Simulation summary

Compound & Case & Method & Remark & ⁶⁹Ga isotropic HFC constant [MHz] & Principal value of A(⁶⁹Ga) with the smallest magnitude [MHz] & Intermediate-magnitude principal value of the ⁶⁹Ga hyperfine tensor [MHz] & ⁶⁹Ga hyperfine tensor eigenvalue of greatest magnitude [MHz] \\
\hline
amorphous Ga₂O₃ & Ga atom (neighbours O at 1.86, 1.91, 1.91 and 1.92 Å; nearest metal Ga at 2.82 Å; 1.78 Å from the defect) at an O vacancy with one H 2.9 Å away (charge 0; as H on metal; the missing O was bonded to 3 Ga; the metals nearest to the vacant site are Ga at 1.4 Å, Ga at 1.8 Å, Ga at 2.6 Å, Ga at 3.4 Å and Ga at 3.5 Å) & HSE06 on r²SCAN geometries & not checked against measurements; a learned potential made the glass; this method's Ga and In couplings were 30 to 70% too small in two measured radicals; the isotropic part lacks core polarization; this form is never the stable one in HSE06 & 344 & 312 & 319 & 402 \\
amorphous Ga-Zn oxide (Ga:Zn = 5:1) & Ga atom (neighbours O at 1.86, 1.87, 1.89 and 1.94 Å; nearest metal Ga at 2.86 Å; 1.79 Å from the defect) at an O vacancy with one H 2.9 Å away (charge 0; as H on metal; the missing O was bonded to 3 Ga; the metals nearest to the vacant site are Ga at 1.7 Å, Ga at 1.8 Å, Ga at 2.2 Å, Ga at 3.4 Å and Ga at 3.4 Å) & LAK on r²SCAN geometries & not checked against measurements; a learned potential made the glass; the isotropic part lacks core polarization; this form is never the stable one in HSE06 & 223 & 190 & 196 & 282 \\
amorphous oxide of Ga and Zn in the atomic ratio 2:1 & Ga atom (neighbours O at 1.87, 1.91 and 1.94 Å; nearest metal Zn at 2.85 Å; 3.33 Å from the defect) with the most spin in its sphere at an O vacancy holding one H (charge 0; as H on metal; the missing O was bonded to 2 Ga and 2 Zn; nearest metals Zn at 1.9 Å, Ga at 2.0 Å, Zn at 2.4 Å, Ga at 2.4 Å and Zn at 3.4 Å) & LAK on r²SCAN geometries & not checked against measurements; a learned potential made the glass; it may ionize in a larger cell; the isotropic part lacks core polarization; this form is never the stable one in HSE06 & 2944 & 2884 & 2886 & 3060 \\